Computed values

compound & case & method & remark & In 1s binding energy shift without final-state effects, relative to the In average in the defect-free film [eV] & initial-state indium 1s core-electron binding energy minus that of the same atom without the defect [eV] \\
\hline
InGaZnO₄ (amorphous, quench rate = 3 K/ps) & In atom (neighbours O at 2.04, 2.14, 2.28, 2.41 and 2.58 Å; H at 1.78 Å; nearest metal In at 3.14 Å; 1.78 Å from the defect) at an O vacancy holding one H (charge -1; as H on metal; the missing O was bonded to 2 In and 1 Zn; nearest metals Zn at 1.4 Å, Ga at 1.5 Å, In at 2.4 Å, Zn at 2.9 Å and Zn at 3.5 Å) & r2SCAN & not checked against measurements; a learned potential made the glass; metals trap two of the electrons, and in HSE06 such forms are almost never as stable as charge +1; without the cell's charged background, about 0.2 eV higher per unit of positive charge; with the core hole its sign may differ & 0.42 & 0.44 \\